Calculated properties

formula	case	method	remark	log10[uptake rate on Cu(111) / uptake rate on SiOCH] at 150 °C	log10[uptake rate on Cu(111) / uptake rate on SiOCH] at 250 °C	log10[uptake rate on Cu(111) / uptake rate on SiOCH] at 350 °C
bare Cu(111) vs. methylated amorphous SiO2 standing in for SiOCH, σ(Si-CH3) = 2.8 nm⁻², σ(OH) = 1.4 nm⁻²	initial uptake of HfCl4 after the inhibitor acetylacetone (enol) (100 Pa; a layer with a one-molecule gap in each cell wherever it stays), precursor at 10 Pa	transition-state theory on r2SCAN+rVV10 (no better than guessing on published processes)	this method missed its lab check on sticking probabilities; first steps on ideal surfaces, not a film's selectivity; one patch of a glass that a learned potential made; the slab may have a lower form; this approach missed its lab check on selectivity; uptake on Cu(111) may be too high	0.7	1.4	1.8